Within LAK on r2SCAN geometries, an O atom (bonded to 1 In, 1 Ga and 1 Zn; 1.54 Å from the defect) at interstitial H (charge -1; as a hydroxyl; nearest metals Zn at 2.3 Å, Zn at 2.4 Å, In at 2.6 Å, Ga at 2.6 Å and Ga at 2.7 Å) in amorphous In-Ga-Zn oxide (In:Ga:Zn = 2:3:1) (remark: such values missed their lab check; a learned potential made the glass; metals trap two of the electrons, and in HSE06 such forms are almost never as stable as charge +1; includes a lasting rearrangement of the glass) is found to have a quadrupole coupling C_Q of ¹⁷O of -3.53 MHz.
Ca on Ga's site next to Mn on Ga's site in wurtzite GaN [P63mc] (net spin 3 μB at charge 0 and 4 μB at charge -1) was studied in HISS (remark: such barriers missed their lab check, and real ones can be far lower), where its classical capture barrier from the configuration-coordinate curves (electron capture at charge 0) equals 1.01 eV, its Marcus capture barrier (electron capture at charge 0) equals 1.41 eV and its Marcus capture barrier (hole capture at charge -1) equals 0.14 eV.
Within PBEsol on HSE06 geometries, a substitutional selenium impurity in cubic diamond (C) (charge -1, spin 1/2, about Cs symmetry, nucleus: C with 3 C at 1.51 to 1.52 Å and 1 Se at 1.87 Å, 1.87 Å from the atom with the most spin, the higher in isotropic coupling's size of 2 such) (remark: this charge is never the stable one; probably depends on the cell's size) is found to have an isotropic ¹³C hyperfine coupling a of 120 MHz, an axial ¹³C hyperfine coupling b (A∥ = a + 2b) of 6.87 MHz and a net spin on the atom (in its Voronoi cell) of 0.074 electrons.
Within ωB97M-V/SMD//B3LYP-D4 with no outer waters, the aqueous conversion of [TiO(C9H7NO)(H2O)4]²⁺ (distorted octahedral, singlet, ligand bound by 1 phenolic O, protonated at ring N) to [Ti(C9H7NO)(OH)2(H2O)3]²⁺ (octahedral, singlet, ligand bound by 1 phenolic O, protonated at ring N) (balanced by liquid water; ligand, in any protonation state: 8-hydroxyquinolinate) (remark: not checked against measurements) is found to have a standard Gibbs energy change at 25 °C of -11.4 kJ/mol.
Within PBEsol at r2SCAN's lattice, N on O's site next to Zr on Hf's site in HfO2 [Pca21] (charge +3, at a 3-fold site of O, C1 symmetry, local vibrational mode: the highest of 2, mainly a stretch of O-N) (remark: its lab check passed, but had no case like this) is found to have a harmonic wavenumber of 935 cm-1.
Within r2SCAN, an additional atom of aluminum in RuAl [Pm-3m] (on a Ru site, having kicked out the Ru atom) (remark: may depend on the cell's size) is found to have a relaxation volume (216-site supercell) of 26.4 Å³, a distance from the defect atom to the nearest Ru atom of 2.23 Å and a Bader charge of the Al defect atom of 1.64 e.
The gallium–magnesium complex (Ga_Si–Mg_Si) in 4H-SiC (4H polytype, charge -1, spin 1, on the hexagonal site of Si and the quasi-cubic site of Si, about C1 symmetry, nucleus: Si with 4 C at 1.85 to 1.89 Å, 3.76 Å from the atom with the most spin) was studied in DD-PBE0 on HSE06 geometries (remark: the ground state is unsure), where its net spin on the atom (in its Voronoi cell) equals 0.004 electrons.
Within r2SCAN on r2SCAN+rVV10 geometries, 2H-MoSe2:Os (P63/mmc, [Os] = 6.7×10²⁰ cm⁻³, 4.17% of Mo sites) (bulk layered host, neutral dopants in periodic supercell geometry, lattice held at undoped r2SCAN+rVV10 values, site sym. mm2, w/o SOC) (remark: not checked against measurements; another form is close in energy, and other methods may prefer it; other states lie between the host-like edges) is found to have a calculated change in the band gap on doping (between the host-like band edges) of 0.006 eV.
An H atom (neighbours Zn at 1.76 Å (which has 4 O), Zn at 1.77 Å (4 O); nearest O at 2.50 and 2.52 Å) at interstitial H (charge -1; as H on metal; nearest metals Zn at 1.8 Å, Zn at 1.8 Å, Zn at 2.5 Å, Zn at 2.7 Å and In at 3.0 Å) in amorphous In-Ga-Zn-O (In:Ga:Zn = 1:1:2) was studied in HSE06 on r2SCAN geometries (remark: such values missed their lab check, which had only other elements; a learned potential made the glass; usually not the lowest form at this charge), where its quadrupole coupling C_Q of ²H equals -0.033 MHz and its field-gradient asymmetry η equals 0.77.
Within harmonic transition-state theory on RPBE//rev-vdW-DF2, SiH3CH3* → SiH2CH3* + H* on the Ni-terminated δ-Ni2Si(100) surface (b < a < c setting) with 5.7 Cl/nm² preadsorbed (cell cross-section 1.05 nm^2) (remark: the saddle is mainly another motion than the bond's breaking) is found to have a log10 of the forward rate constant in s⁻¹ (200 °C) of 8.2, a log10 of the forward rate constant in s⁻¹ (300 °C) of 9.1, a log10 of the forward rate constant in s⁻¹ (400 °C) of 9.7 and a log10 of the reaction probability per collision from the gas (300 °C, if the layer doesn't block it) of -3.2.
Within r2SCAN+rVV10, the reaction Si-O + H2 → Si-H + H-O of one molecule with one Si-O bond in amorphous SiO2 structure of typical density obtained via bond-switching moves (transition structure for scission of a representative 1.6 Å bond in a 147° Si–O–Si bridge, target Si bound to 4 O, departing O to 2 Si) (remark: the glass is a bond-switching model) is found to have an imaginary wavenumber with the rest of the glass held still of 876 cm-1, a distance from the attacked Si to the leaving O of 1.81 Å, a distance from the attacked Si to the molecule's attacking H of 1.60 Å, a distance from the molecule's attacking H to the transferred H of 1.18 Å and a distance from the leaving O to the transferred H of 1.11 Å.
Within LAK on r2SCAN geometries, an O atom (bonded to 2 In and 1 Ga; 3.69 Å from the defect) at interstitial H (charge +1; as a hydroxyl; nearest metals In at 2.4 Å, In at 2.4 Å, In at 3.0 Å, Ga at 3.1 Å and Ga at 3.1 Å) in amorphous In-Ga-O with In:Ga = 2:1 (remark: such values missed their lab check; a learned potential made the glass; the sign means little, as η is near 1) is found to have a quadrupole coupling C_Q of ¹⁷O of 4.42 MHz.
The nitrogen–phosphorus complex (N_O–P_Si) in zircon-type ZrSiO4 (charge +1, spin 1/2, about Cs symmetry, nucleus: O with 1 P at 1.54 Å and 2 Zr at 2.24 to 2.37 Å, 2.65 Å from the atom with the most spin, mean of 2 alike) was studied in r2SCAN on HSE06 geometries, where its quadrupole coupling eQVzz/h of ¹⁷O equals -5.10 MHz and its net spin on the atom (in its Voronoi cell) equals 0.032 electrons.
W on Zr's site in monoclinic ZrO2 [P21/c] (charge 0, spin 1, about C1 symmetry, nucleus: Zr with 7 O at 2.05 to 2.28 Å, 3.44 Å from the atom with the most spin) was studied in HSE06 (remark: hardly checked against measurements for such a metal; the isotropic part is numerically unsure by about 3 MHz; the isotropic part lacks core polarization), where its isotropic ⁹¹Zr hyperfine coupling a equals -4.88 MHz.
The silicon–vacancy complex (Si_La–V_O) in A-La2O3 (charge +1, at a 4-fold site of O, C1 but nearly Cs symmetry, local vibrational mode: the 3rd highest of 3, mainly a stretch of O-Si) was studied in HSE06 at r2SCAN's lattice (remark: its lab check passed, but had no case like this), where its harmonic wavenumber equals 657 cm-1.
Within r2SCAN+rVV10, Si2Cl6 adsorbed on fluorinated rutile TiO2(110), with 5.2 terminal F and 5.2 bridging F per nm² (coverage 0.87 per nm², intact) (remark: the surface is metastable, as it has a lower form; at best metastable, as a reacted form is lower in r2SCAN+rVV10) is found to have a shortest nonbonded distance from adsorbate Si to surface F of 3.23 Å, a largest change in Si-Si bond length on adsorption of 0.037 Å and a largest change in Si-Cl bond length on adsorption of 0.003 Å.
Within r2SCAN ΔSCF, an O atom (neighbours Zn at 1.98 Å (which has 4 O), In at 2.09 Å (4 O), In at 2.18 Å (6 O), In at 2.23 Å (6 O); 3.18 Å from the defect) at an O vacancy holding one H (charge +1; as H on metal; the missing O was bonded to 3 In and 1 Zn; nearest metals In at 2.1 Å, Zn at 2.4 Å, In at 2.6 Å, In at 2.7 Å and In at 3.0 Å) in amorphous In-Zn-O with In:Zn = 2:1 (remark: not checked against measurements; a learned potential made the glass; includes a lasting rearrangement of the glass; without the cell's charged background, about 0.2 eV higher per unit of positive charge) is found to have a core-level O 1s binding-energy shift (relative to its element's mean in the defect-free film) of 0.54 eV.
Within harmonic transition-state theory on RPBE//rev-vdW-DF2, the splitting of adsorbed RhF into rhodium and fluorine adatoms on the (111) face of rhodium already covered with 11.9 zinc atoms per square nanometer (cell cross-section 1.01 nm^2) (remark: the surface itself rearranges; the layer rearranges into a higher form than its reference, and a lower one may exist) is found to have a log10 of the backward rate constant in s⁻¹ (300 °C, per site at unit coverages) of 9.9.
Within CCSD(T)//ωB97X-D3(BJ), the gas-phase dissociation BBr3(PMe3) → BBr3 + PMe3 (remark: not checked against measurements) is found to have a bond dissociation energy at 0 K of 1.55 eV.
Within r2SCAN on r2SCAN+rVV10 geometries, the reaction La-O + H2 → La-H + H-O of one molecule with one La-O bond in amorphous phase of LaAlO3 (on average for 3 bonds taken as representative) (remark: the same calculation in r2SCAN+rVV10 missed its lab check on reaction energies; a learned potential made the glass; the search is unsure in glasses with a metal; at some sites the attacked bond doesn't fully break; at some sites it includes a lasting rearrangement of the glass) is found to have a reaction energy (from the free gas and the empty glass, negative if favourable) of 1.62 eV.
Within BEEF-vdW on rev-vdW-DF2 geometries, an ordered monolayer of the phosphonic acid C7H9O3P (R-PO(OH)2 → RPO3H* + ½ H2, R = benzyl) on bare Ni(111) (4.81 molecules per nm², 2 per cell) (remark: this kind of calculation missed its lab check; such changes were mostly too negative) is found to have a change in work function on coating of -0.90 eV.
Within HISS, interstitial H near the SiO2/Si0.75Ge0.25(110) interface, with Si0.75Ge0.25 strained to match Si (0.2 Å into the Si0.75Ge0.25 from interface 1, 1 Si neighbours at charge +1, 1 Si at charge -1) (remark: one site in one model; its rebonding leaves an atom further out short of a bond; its depth differs with its charge; the same calculation in HSE06 missed its lab check) is found to have an effective correlation energy U (charge 0) of -0.64 eV.
substitutional H on one Si site 1.5 Å below the Si-terminated IrSi(011) surface (axes b < a < c, H sits at the side of the vacancy, whose formation is included) was studied in BEEF-vdW on rescaled rev-vdW-DF2 geometries (remark: the same calculation in rev-vdW-DF2 missed its lab check on pure metals), where its substitution energy (H taken from gaseous ½ H2, Si returned to solid Si) equals 2.57 eV.
Within r2SCAN on HSE06 geometries, the titanium–zinc complex (Ti_Ga–Zn_Ga) in beta-Ga2O3 (charge +1, spin 1/2, on the Ga site with 4 O at a mean 1.84 Å and the Ga site with 6 O at a mean 2.00 Å, about C1 symmetry, nucleus: O with 2 Ga at 1.91 to 2.04 Å and 1 Zn at 1.99 Å, with the most spin) (remark: in a test radical the isotropic part was over 25% off the all-electron value) is found to have an isotropic ¹⁷O hyperfine coupling a of -96.1 MHz and an axial ¹⁷O hyperfine coupling b (A∥ = a + 2b) of -98.3 MHz.
Within PBEsol on r2SCAN geometries, interstitial lithium in Nb4N3 [I4/mmm] (remark: not checked against measurements) is found to have a solution energy (against bulk Li) of 3.22 eV.
A lead dopant on a zinc site in ZnInGaO4 [R3m] (ordered structure, charge state +2, phonon-carrier scattering neglected, directionally averaged) was studied in PBEsol (partly with r2SCAN force constants) + T-matrix and Boltzmann transport (remark: the same calculation in r2SCAN missed its lab check on dopants that give free carriers; the defect's scattering is probably a little low; the real, disordered material conducts heat much less well), where its lattice thermal conductivity at 300 K (1e17 defects/cm³) equals 22.7 W/(m K), its lattice thermal conductivity at 300 K (1e18 defects/cm³) equals 22.5 W/(m K), its lattice thermal conductivity at 300 K (1e19 defects/cm³) equals 21.1 W/(m K), its lattice thermal conductivity at 300 K (1e20 defects/cm³) equals 15.8 W/(m K) and its lattice thermal conductivity at 300 K (1e21 defects/cm³) equals 8.12 W/(m K).
The band of the rock of CH2 bonded to two C (mixed with the rock of CH3 bonded to C; the lower in wavenumber of 2 such; one mode per cell) at the reacting site after the step Ru(EtCp)2 → C14H17Ru* + H* (Ru(EtCp)2 dissociates at a C-H bond of an ethyl's CH3) on Ir(111), with a quarter layer of O in fcc hollows (2×2) (1.0 nm² cell) was studied in rev-vdW-DF2 (remark: not checked against measurements; the product may have lower forms), where its infrared intensity (per cell, field normal to the surface) equals 0.5 km/mol.
Within r2SCAN+rVV10, tetragonal P42/nmc HfO2 with Sc and V substituting 3.12% and 3.12% of the cations, respectively (unstressed, disorder represented by a single Hf30ScVO64 quasirandom cell) (remark: this method missed its lab check; the cell is held, and may deform if free; linear only in small fields; functionals disagree widely) is found to have a mean static permittivity (at fixed strain) of 66.9, a lowest principal static permittivity (at fixed strain) of 19.0, a middle principal static permittivity (at fixed strain) of 77.5 and a highest principal static permittivity (at fixed strain) of 104.4.
The O primary knock-on atom (PKA) in MgO [Fm-3m] (T = 0 K, 184 atoms, CN = 6 (Mg), initial velocity along [0.63 1 -0.58], 40° off the PKA→bonded neighbor vector, impact parameter b = 0.9 Å to Mg 3.5 Å ahead) was studied in r2SCAN molecular dynamics, where its greatest kinetic energy of any other atom (after a recoil of 35.7 eV) equals 14.1 eV, its greatest kinetic energy of any other atom (after a recoil of 42.8 eV) equals 19.1 eV, its greatest kinetic energy of any other atom (after a recoil of 51.4 eV) equals 23.6 eV, its greatest kinetic energy of any other atom (after a recoil of 61.6 eV) equals 27.6 eV, its greatest kinetic energy of any other atom (after a recoil of 74 eV) equals 30.9 eV and its greatest kinetic energy of any other atom (after a recoil of 81 eV) equals 32.3 eV.
The platinum–carbon complex (Pt_Si–C_i) in Si (N↑ − N↓ equivalent to 0 μB at q = 0 and 1 μB at q = -1, higher-lying local minimum at q = 0) was studied in HISS (remark: the same atoms are lower as another defect; a lower electronic state was found; such values missed their lab check), where its relaxation energy (charge 0, from the geometry of charge -1) equals 0.41 eV, its Huang Rhys factor (charge 0, from the geometry of charge -1) equals 18, its effective phonon energy (charge 0, along the 0/-1 configuration coordinate) equals 22 meV, its relaxation energy (charge -1, from the geometry of charge 0) equals 0.48 eV, its Huang Rhys factor (charge -1, from the geometry of charge 0) equals 21 and its effective phonon energy (charge -1, along the 0/-1 configuration coordinate) equals 23 meV.
Within rev-vdW-DF2, the transition state for O diffusion into Ru(10-11) (θ_O = 15.1 nm⁻² (10 atoms/cell), least-bound adatom between its lowest on-surface minimum and its lowest subsurface minimum at depth ≤ 2.15 Å, rest of the adlayer still adsorbed) (remark: the highest saddle may be that of a move along the surface) is found to have a height of O above the clean surface's top atoms of 0.26 Å, a distance from O to the nearest Ru of 2.00 Å, a distance from O to the nearest O of 2.27 Å, a distance from O to the nearest other O of the layer of 2.27 Å and a Bader charge of O of -0.93 e.
gaseous HfFCl3 (name: trichlorofluorohafnium) was studied in binary-encounter-Bethe (BEB) theory on G0W0 levels//ωB97X-D3(BJ) (remark: not checked against measurements), where its total electron-impact ionization cross section at 200 eV equals 11.3 Å², its total electron-impact ionization cross section at 500 eV equals 6.68 Å² and its total electron-impact ionization cross section at 1000 eV equals 4.06 Å².